First-principles data

| formula | symmetry | theory | remark | result | expt. |
|---|---|---|---|---|---|
| Al3Ge2Sb3 | R3m | r2SCAN | - | mass per unit volume 4.39 g/cm³; ΔE vs. competing phases 55 meV/atom; cohesive energy per atom 3.42 eV per atom | - |
| Be3N2 | P63/mmc | r²SCAN+rVV10 | - | mass per unit volume 2.71 g/cm³; ΔE vs. competing phases 31 meV/atom; cohesive energy per atom 5.48 eV per atom | density 2.71 g/cm³ (β, hexagonal, theoretical (X-ray) density) |
| NiPd4O5 | Cccm | r²SCAN+U | - | net spin moment 0.00 μB per atom | - |
| ScFe2Ga | I4/mmm | r2SCAN | - | formation energy from the elements -0.10 eV per atom | - |
| Rb4Au3Br | Cmcm | G0W0 with the Wannier-Mott model (from r²SCAN) | with the binding by the Wannier-Mott model | theoretical optical energy gap from BSE on top of G0W0 1.13 eV | - |
| Cu2CdO4 | P2/c | r²SCAN+U | - | formation energy from the elements -0.75 eV per atom | - |
| CsBaSr2 | Fm-3m | r²SCAN+rVV10 | - | spin polarization of the current (negative for minority spin) 0.00 %; r.m.s. velocity on the Fermi surface 2.54 10⁵ m/s; lowest plasma frequency ωp along any direction 1.60 eV; ρλ product 51.5 10⁻¹⁶ Ω m²; ρλ figure of merit along the optimum axis 51.5 10⁻¹⁶ Ω m²; ρλ along the worst axis 51.5 10⁻¹⁶ Ω m² | - |
| CaAu2O4 | I41/a | B3LYP | - | net spin moment 0.00 μB per atom | - |